{"compound": "YAu₃F₁₂", "space_group": "R3̄c", "method": "r²SCAN", "cell volume per atom [Å^3/atom]": 15.2}
{"compound": "Y₂Pt₃Cu", "space_group": "P6₃/mmc", "method": "r²SCAN", "11 component of the elastic stiffness tensor in Voigt notation [GPa]": 267, "12 component of the elastic stiffness tensor in Voigt notation [GPa]": 99.7, "13 component of the elastic stiffness tensor in Voigt notation [GPa]": 98.5, "33 component of the elastic stiffness tensor in Voigt notation [GPa]": 274, "44 component of the elastic stiffness tensor in Voigt notation [GPa]": 42.4}
{"compound": "monoclinic tridymite (SiO₂)", "space_group": "Cc", "method": "HSE06", "computed electronic band gap [eV]": 7.52, "experiment": "SiO2 (amorphous): band gap = 9.1 eV"}
{"compound": "VCrNiIr", "space_group": "Pmmm", "method": "r²SCAN", "distance between the nearest chromium and nickel atoms [angstrom]": 2.59, "distance between the nearest vanadium and iridium atoms [angstrom]": 2.59}
{"compound": "CaRh₃SnSi", "space_group": "P6̄m2", "method": "r²SCAN", "ε′(633 nm)": -6.2, "imaginary permittivity ε″ at 633 nm": 18}
{"compound": "Ca₂GaNbO₆", "space_group": "C2/m", "method": "r²SCAN", "electron effective mass m* [mₑ]": 1.40}
{"compound": "K₃AgU₂S₆", "space_group": "C2/m", "method": "r2SCAN+rVV10", "Ag 4d contribution to N(EF) in states per eV per Ag atom": 0.003, "U 6d contribution to N(EF) in states per eV per U atom": 0.058, "U 5f contribution to N(EF) in states per eV per U atom": 0.71, "S 3p contribution to N(EF) in states per eV per S atom": 0.030}
{"compound": "CsSrSmBr₆", "space_group": "P3̄1c", "method": "r2SCAN+rVV10", "electron DOS effective mass [mₑ]": 14, "conduction band effective density of states Nc at room temperature [cm^-3]": 1.3e+21, "energy separation to the next conduction band [eV]": 0.00, "hole mass [mₑ]": 5.4, "hole DOS effective mass [mₑ]": 12, "effective density of states at the valence band edge at room temperature [cm^-3]": 1.1e+21}
{"compound": "LaCuSe₂", "space_group": "P3m1", "method": "HSE06", "computed minimum direct energy gap [eV]": 2.51, "bandgap calculated with spin–orbit coupling (SOC) [eV]": 2.08}
{"compound": "K2SrHgCl6", "space_group": "R3", "method": "r2SCAN+rVV10", "in-plane (ab) electron effective mass [mₑ]": 0.88, "me*[001] [mₑ]": 0.77}
{"compound": "Zr₂Au₆Zn", "space_group": "C2/m", "method": "r²SCAN", "11 component of the elastic stiffness tensor in Voigt notation [GPa]": 250, "12 component of the elastic stiffness tensor in Voigt notation [GPa]": 91.7, "13 component of the elastic stiffness tensor in Voigt notation [GPa]": 128, "22 component of the elastic stiffness tensor in Voigt notation [GPa]": 219, "23 component of the elastic stiffness tensor in Voigt notation [GPa]": 89.9, "33 component of the elastic stiffness tensor in Voigt notation [GPa]": 244}
{"compound": "Y₂ScAg₆", "space_group": "C2/m", "method": "r²SCAN", "Y 4d orbital occupancy per atom": 2.3, "occupied Y 4d band centre relative to EF [eV]": -2.12, "Sc 3d orbital occupancy per atom": 1.8, "occupied Sc 3d band centre relative to EF [eV]": -1.86, "Ag 4d orbital occupancy per atom": 9.8, "occupied Ag 4d band centre relative to EF [eV]": -5.17}
{"compound": "Sc3ZrNi2", "space_group": "Pmc21", "method": "r²SCAN", "unscreened Drude ħω_p [eV]": 2.41, "minimum Drude plasma frequency over polarization directions [eV]": 2.19, "position of the lowest plasmon resonance [eV]": 13.79, "opaque-surface solar absorptance α_sol [%]": 48, "luminous transmittance of a 10 nm thick film [%]": 26, "spectral extent of optical hyperbolicity [eV]": 0.00}
{"compound": "Zr₃NbAl₂", "space_group": "P3̄m1", "method": "r²SCAN", "distance between the nearest zirconium and aluminum atoms [angstrom]": 2.81, "distance between the nearest zirconium and niobium atoms [angstrom]": 2.88}
{"compound": "YZrGa₃", "space_group": "Cmcm", "method": "r²SCAN", "Vzz at the Y nucleus [×10²¹ V/m²]": -1.86, "(Vxx − Vyy)/Vzz at the Y site": 0.28, "Vzz at the Zr nucleus [×10²¹ V/m²]": -3.26, "(Vxx − Vyy)/Vzz at the Zr site": 0.09, "Zr NQCC (absolute value) [MHz]": 13.9, "highest NQR transition frequency for Zr [MHz]": 4.15}
{"compound": "Sr₃Zn₂Bi₄", "space_group": "C2/m", "method": "r2SCAN+rVV10", "absorptive part ε2 of the interband dielectric function averaged from 800 to 2500 nm": 17}
{"compound": "La₃CeO₆", "space_group": "R3̄", "method": "r2SCAN+U", "11 component of the elastic stiffness tensor in Voigt notation [GPa]": 184, "12 component of the elastic stiffness tensor in Voigt notation [GPa]": 78.2, "13 component of the elastic stiffness tensor in Voigt notation [GPa]": 98.3, "33 component of the elastic stiffness tensor in Voigt notation [GPa]": 151, "44 component of the elastic stiffness tensor in Voigt notation [GPa]": 41.4, "14 component of the elastic stiffness tensor in Voigt notation [GPa]": 0.9}
{"compound": "C₁₂H₁₆N₆O₂", "space_group": "C2/c", "method": "r2SCAN + SOC", "magnitude of the valence-band spin splitting [meV]": 0.00, "linear-in-k valence-band spin-splitting parameter [eV Å]": 0.00, "spin-splitting energy ΔE (CB) [meV]": 0.00, "k-linear conduction-band spin-splitting coefficient [eV Å]": 0.00}
{"compound": "Rb₄CuCd₃F₁₂", "space_group": "I4/mmm", "method": "HSE06", "computed electronic band gap [eV]": 4.02}
{"compound": "Cs₂Sr₂(CO₃)₃", "space_group": "I2₁3", "method": "r²SCAN", "average Bader charge of Cs [e]": 0.89, "average Bader charge of Sr [e]": 1.69, "average Bader charge of C [e]": 2.31, "average Bader charge of O [e]": -1.34}
{"compound": "NbPdAuZn", "space_group": "P4mm", "method": "r²SCAN", "average Bader volume of Nb [Å³]": 14.6, "average Bader volume of Pd [Å³]": 17.3, "average Bader volume of Au [Å³]": 19.5, "average Bader volume of Zn [Å³]": 11.5}
{"compound": "TlBa₂YO₅", "space_group": "Cmc2₁", "method": "r²SCAN", "me*[010] [mₑ]": 0.37, "a-axis electron effective mass [mₑ]": 0.41, "me*[001] [mₑ]": 0.45}
{"compound": "Hf₂AsP", "space_group": "P6₃/mmc", "method": "r²SCAN", "computed electronic band gap [eV]": 0.00}
{"compound": "CoIrSb₂", "space_group": "P3̄m1", "method": "r²SCAN", "ε′(633 nm)": -2.7, "imaginary permittivity ε″ at 633 nm": 15}